Computed values

Crystal; Space group; Case; Functional; Remark; Result
tetragonal ZrO₂; -; Si_O; DD-RSH-CAM; an unsure finite-size correction; "(+6/+4) thermodynamic transition level above the valence band edge 5.18 eV; (+6/+4) thermodynamic transition level below the conduction band edge 1.49 eV"
interstitial H at the (112)[1-10] symmetric tilt grain boundary in C11b MoSi2; -; 4.89 solute atoms per nm²; r²SCAN + Landauer transport; "this method missed its lab check on pure metals' clean boundaries; the functionals differ widely on the added resistance; may not be converged; sensitive to the cell, as the crystal has few channels"; "ΔRA relative to the clean boundary -2 fΩ m²; areal resistance 12.9 fΩ m²; R̄ 62.6 %; Landauer G/A 0.04863 ×10¹⁵ S/m²"
AlMe3 adsorbed on bare monoclinic HfO2(001); -; coverage 0.95 per nm², intact; r²SCAN+rVV10; "the surface is metastable, as it has a lower form; at best metastable, as a reacted form is lower in r2SCAN+rVV10"; "deformation energy of the substrate 0.64 eV; E(adsorbate in adsorbed geometry) − E(relaxed free adsorbate) 1.14 eV; E_int between the deformed adsorbate and surface -4.20 eV; change in nonlocal dispersion energy on adsorption -0.42 eV"
the reaction CHCHCHCC* → CHCHCC* + CH* on Al-terminated Al3Ta(110); -; -; RPBE//rev-vdW-DF2; -; forward activation barrier from the adsorbed reactant 1.79 eV
tetragonal Ru₂LaSi₂; I4/mmm; r2SCAN structure; LAK + Boltzmann transport with a constant relaxation time; "the same calculation in r2SCAN missed its lab check on Hall coefficients for a constant mean free path; so anisotropic that a polycrystal's value can lie far from the mean"; "ordinary Hall effect (OHE) coefficient in a weak a-axis magnetic field at 295 K (negative for electrons) 3.84 ×10⁻¹⁰ m³/C; normal Hall coefficient at 295 K in a weak magnetic field parallel to c (negative for n-type conduction) 4.61 ×10⁻¹⁰ m³/C; 295 K ordinary Hall coeff. (low field, avg. over directions, − for electrons, + for holes) 4.09 ×10⁻¹⁰ m³/C"
amorphous phase of In-Ga-Zn-O with 5:1:6 cation stoichiometry; -; "In atom (neighbours O at 2.02, 2.06, 2.14, 2.17 and 2.19 Å; nearest metal Ga at 3.07 Å; 2.64 Å from the defect) at an O vacancy (charge +1; the missing O was bonded to 1 In, 1 Ga and 2 Zn; nearest metals Ga at 1.7 Å, Zn at 1.8 Å, Zn at 2.0 Å, In at 2.6 Å and Zn at 3.3 Å)"; r2SCAN meta-GGA; "a learned potential made the glass; this form is never the stable one in HSE06"; "spin-up minus spin-down s-electron count in the atomic PAW sphere -0.002 electrons; p-projected spin density integrated over the atomic PAW sphere -0.002 electrons; net spin of d character in the atom's projector augmented-wave sphere 0.002 electrons"
Zintl phase TlNa; -; r2SCAN structure; HSE06 hybrid DFT; the lattice has imaginary phonons at 295 K in one or more functionals; vF (Fermi-surface average) 8.32 ×10⁵ m/s
O-covered TiN(111) (1 ML O in the sites the next N layer would occupy), 1/3 of the O carrying H; -; butylphosphonic acid adsorbed, 0.93 nm² cell; rev-vdW-DF2//r²SCAN+rVV10; not checked against measurements; adsorption energy of the intact molecule, negative when bound -1.50 eV
ZB GaAs; -; V_As–Si_Ga pair, net spin 0 μB at charge 0 and 1 μB at charge -1; HSE06 hybrid DFT; "the same atoms are lower as another defect; one vibration describes it poorly; such values missed their lab check"; "SHR in charge state 0, from the geometry of charge state -1 31; effective mode energy in charge state 0, one-dimensional 0/-1 configuration coordinate 11 meV; SHR in charge state -1, from the geometry of charge state 0 43; effective mode energy in charge state -1, one-dimensional 0/-1 configuration coordinate 12 meV; full width at half maximum of the emission band at 0 K for hole capture at charge -1 0.11 eV"
reactant complex (RC) of C₆H₅NH₂(g) + cyclo[OSiH₂OSiH₂OSiH₂OSiH₂](g) → C₆H₅NHSiH₂OSiH₂OSiH₂OSiH₂OH(g); -; "singlet; second reactant: a molecular model of a siloxane ring of four Si; surface modeled: silica"; ωB97X-D3(BJ); -; "length of the H–N bond that is cleaved in the reaction 1.01 angstrom; Mayer bond order of the H–N bond broken in the reaction 0.96; length of the Si–O bond that is cleaved in the reaction 1.63 angstrom; Mayer bond order of the Si–O bond broken in the reaction 1.12; d(H–O) for the bond formed by the reaction 3.26 angstrom; Mayer bond order (MBO) of the H–O bond created during the reaction 0.00"
gas-phase dissociative electron attachment e⁻ + Re(O)Me → ReMe + O⁻; -; -; ωB97M-V//ωB97X-D3(BJ); "not checked against measurements; includes a large, rough spin-orbit shift"; thermodynamic energy threshold E_thr at 0 K 4.84 eV
an isolated pair of neutral N and Se atoms; -; lowest electronic state found, relative to the separate atoms; scalar-relativistic MP2; not checked against measurements; "interaction energy at a separation of 0.4 Å 955.3 eV; interaction energy at a separation of 0.45 Å 683.2 eV; interaction energy at a separation of 0.5 Å 500.8 eV; interaction energy at a separation of 0.7 Å 174.1 eV; interaction energy at a separation of 0.8 Å 106.2 eV; interaction energy at a separation of 0.9 Å 62.03 eV"